DFT results

## ferroelectric Pca2_1 HfO2(001) film sandwiched between N-terminated HfN(111) electrodes under short-circuit conditions, 8 cation planes thick, rock-salt HfN strained to fit the film, abrupt single-domain model, polarization counted from cubic fluorite, at the interface that the polarization points away from
r2SCAN+rVV10 results
remark: not checked against measurements; the electrode is strained by up to 5.8%; an electrode reconstructed; the film reconstructed here
areal density of Hf(film)–Hf(electrode) contacts: 14.0 per nm²
nearest film hafnium to electrode hafnium distance: 3.09 Å
mean interatomic distance for film–electrode Hf···Hf contacts: 3.75 Å